Computed values

Compound; Case; Theory; Remark; Initial-state O 1s binding energy relative to the average for oxygen in the defect-free film [eV]; Initial-state O 1s core-level binding energy shift relative to the same atom in the defect-free structure [eV]
amorphous In-Ga-Zn oxide (In:Ga:Zn = 2:3:1); "O atom (bonded to 2 In and 2 Ga; 3.11 Å from the defect) at an O vacancy (charge 0; the missing O was bonded to 2 Ga and 1 Zn; nearest metals Ga at 1.6 Å, Ga at 1.7 Å, Zn at 2.7 Å, Ga at 3.4 Å and Zn at 3.5 Å)"; r2SCAN; "not checked against measurements; a learned potential made the glass; with the core hole its sign may differ"; 0.63; -0.13
amorphous In-Zn oxide (In:Zn = 1:3); "O atom (bonded to 4 Zn; 3.80 Å from the defect) at interstitial H (charge -1; as a hydroxyl; nearest metals In at 2.6 Å, Zn at 2.7 Å, In at 2.7 Å, Zn at 2.9 Å and Zn at 2.9 Å)"; r2SCAN; "not checked against measurements; a learned potential made the glass; it may ionize in a larger cell; metals trap two of the electrons, and in HSE06 such forms are almost never as stable as charge +1; includes a lasting rearrangement of the glass; without the cell's charged background, about 0.2 eV higher per unit of positive charge; with the core hole its sign may differ"; -0.12; 0.03
In-Ga-Zn oxide (amorphous, 3:1:1 metal atomic ratio); "O atom (bonded to 3 In; to 3 In and 1 Ga without the defect; 3.36 Å from the defect) at an O vacancy (charge 0; the missing O was bonded to 4 In; nearest metals In at 1.8 Å, In at 2.1 Å, In at 2.4 Å, In at 2.6 Å and In at 3.8 Å)"; r2SCAN; "not checked against measurements; a learned potential made the glass; with the core hole its sign may differ"; 0.27; 0.12
a-In-Ga-O (cation ratio In:Ga = 1:5); "O atom (bonded to 3 Ga; 3.14 Å from the defect) at an O vacancy with one H 4.1 Å away (charge +1; as H on metal; the missing O was bonded to 3 Ga; the metals nearest to the vacant site are Ga at 2.2 Å, Ga at 2.6 Å, Ga at 2.9 Å, Ga at 3.1 Å and Ga at 3.1 Å)"; r2SCAN; "not checked against measurements; a learned potential made the glass; without the cell's charged background, about 0.2 eV higher per unit of positive charge; with the core hole its sign may differ"; 0.17; -0.38
amorphous In-Zn oxide (In:Zn = 1:2); "O atom (bonded to 4 Zn; 3.42 Å from the defect) at interstitial H (charge +1; as a hydroxyl; nearest metals Zn at 2.3 Å, Zn at 2.4 Å, Zn at 2.5 Å, In at 2.6 Å and Zn at 2.7 Å)"; r2SCAN; "not checked against measurements; a learned potential made the glass; includes a lasting rearrangement of the glass; without the cell's charged background, about 0.2 eV higher per unit of positive charge; with the core hole its sign may differ"; 0.35; 0.05
In-Ga-Zn oxide (amorphous, 1:4:1 metal atomic ratio); "O atom (bonded to 2 In and 1 Ga; to 1 In, 2 Ga and 1 Zn without the defect; 1.82 Å from the defect) at an O vacancy holding one H (charge -1; as H on metal; the missing O was bonded to 1 In, 2 Ga and 1 Zn; nearest metals Ga at 1.7 Å, Zn at 2.1 Å, In at 2.3 Å, Ga at 2.6 Å and Ga at 3.4 Å)"; r2SCAN; "not checked against measurements; a learned potential made the glass; metals trap two of the electrons, and in HSE06 such forms are almost never as stable as charge +1; includes a lasting rearrangement of the glass; without the cell's charged background, about 0.2 eV higher per unit of positive charge; with the core hole its sign may differ"; 0.13; 0.07
Ga2O3 with an amorphous structure; "O atom (bonded to 3 Ga; 3.27 Å from the defect) at interstitial H (charge -1; as H on metal; nearest metals Ga at 1.6 Å, Ga at 2.0 Å, Ga at 3.1 Å, Ga at 3.6 Å and Ga at 3.6 Å)"; r2SCAN; "not checked against measurements; a learned potential made the glass; usually not the lowest form at this charge; without the cell's charged background, about 0.2 eV higher per unit of positive charge; with the core hole its sign may differ"; 0.63; 0.04
amorphous In-Ga-Zn oxide (In:Ga:Zn = 1:2:1); "O atom (neighbours Ga at 1.78 Å (which has 4 O), Ga at 1.80 Å (4 O); 3.77 Å from the defect) at an O vacancy (charge 0; the missing O was bonded to 1 In and 2 Ga; nearest metals Ga at 1.4 Å, Ga at 1.5 Å, In at 3.3 Å, In at 3.4 Å and Ga at 3.5 Å)"; r2SCAN; "not checked against measurements; a learned potential made the glass; includes a lasting rearrangement of the glass; with the core hole its sign may differ"; -0.69; -0.64